Simulation summary

Q: What does GGA-PBE give for the (0001) surface plane of corundum-type indium oxide (R-3c) (9.8 Å slab)?
A: The mean NN distance is 2.102 Å, the extent of the slab's atomic coordinates along the surface normal is 7.561 Å and the minimum atomic pair distance r_min is 2.009 Å.

Task: estimate the GGA-PBEsol result for the (001) surface of Ni3Bi4 (C2/m) (16.3 Å film).
Answer: mean NN distance 2.609 Å, extent of the slab's atomic coordinates along the surface normal 14.69 Å and minimum atomic pair distance r_min 2.536 Å

Task: estimate the GGA-PBEsol result for the (11-20) surface plane of TaNbC (P3m1) (4.7 Å slab).
Answer: mean NN distance 2.092 Å, extent of the slab's atomic coordinates along the surface normal 2.969 Å and minimum atomic pair distance r_min 2.063 Å

Q: What does GGA-PBE give for the (010) surface plane of W2GeSi3 (Amm2) (4.6 Å slab)?
A: The mean NN distance is 2.573 Å, the extent of the slab's atomic coordinates along the surface normal is 3.205 Å and the minimum atomic pair distance r_min is 2.539 Å.

Task: estimate the GGA-PBE result for the (11-20) surface plane of yttrium scandate (P3m1) (5.3 Å slab).
Answer: mean NN distance 2.045 Å, extent of the slab's atomic coordinates along the surface normal 4.199 Å and minimum atomic pair distance r_min 1.909 Å

Task: estimate the GGA-PBE result for the (110) surface of EuSrO2 (P4/mmm) (10.3 Å film).
Answer: mean NN distance 2.466 Å, extent of the slab's atomic coordinates along the surface normal 7.840 Å and minimum atomic pair distance r_min 2.361 Å

Q: What does GGA-PBEsol give for the (010) surface plane of InGaN2 (Pmc2_1) (17.5 Å slab)?
A: The mean NN distance is 1.986 Å, the extent of the slab's atomic coordinates along the surface normal is 15.42 Å and the minimum atomic pair distance r_min is 1.932 Å.

Q: What does GGA-PBE give for the (010) surface plane of TaNbAsP (Imm2) (6.8 Å slab)?
A: The mean NN distance is 2.522 Å, the extent of the slab's atomic coordinates along the surface normal is 5.645 Å and the minimum atomic pair distance r_min is 2.476 Å.

Q: What does r²SCAN give for the (10-10) surface plane of Pd6GeSi2 (P-62m) (17.0 Å slab)?
A: The mean NN distance is 2.431 Å, the extent of the slab's atomic coordinates along the surface normal is 15.42 Å and the minimum atomic pair distance r_min is 2.340 Å.

Q: What does GGA-PBEsol give for the (311) surface plane of calcium chloride (Fm-3m) (10.0 Å slab)?
A: The mean NN distance is 2.646 Å, the extent of the slab's atomic coordinates along the surface normal is 10.01 Å and the minimum atomic pair distance r_min is 2.587 Å.

Q: What does GGA-PBE give for the (100) surface plane of ε-Ag3Sn (Pmmn) (7.3 Å slab)?
A: The mean NN distance is 2.978 Å, the extent of the slab's atomic coordinates along the surface normal is 5.115 Å and the minimum atomic pair distance r_min is 2.916 Å.

Task: estimate the GGA-PBE result for the (010) surface of Be3Zn3S4Se2 (Cm) (5.6 Å film).
Answer: mean NN distance 2.136 Å, extent of the slab's atomic coordinates along the surface normal 4.021 Å and minimum atomic pair distance r_min 2.021 Å

Task: estimate the GGA-PBE result for the (11-20) surface plane of BeGeAs2 (R3m) (9.7 Å slab).
Answer: mean NN distance 2.295 Å, extent of the slab's atomic coordinates along the surface normal 8.178 Å and minimum atomic pair distance r_min 2.178 Å

Q: What does GGA-PBEsol give for the (100) surface plane of BaIn2SiGe (I4mm) (9.2 Å slab)?
A: The mean NN distance is 2.839 Å, the extent of the slab's atomic coordinates along the surface normal is 7.544 Å and the minimum atomic pair distance r_min is 2.570 Å.

Q: What does GGA-PBEsol give for the (10-10) surface plane of NiZnSn2 (P-3m1) (14.4 Å slab)?
A: The mean NN distance is 2.533 Å, the extent of the slab's atomic coordinates along the surface normal is 12.99 Å and the minimum atomic pair distance r_min is 2.479 Å.

Q: What does r2SCAN+D3(BJ) give for a 2D sheet of WHfSe4 (Cm) (2-layer-thick film)?
A: The mean NN distance is 2.572 Å, the distance between the outermost atomic planes is 9.924 Å and the average interlayer spacing is 6.463 Å.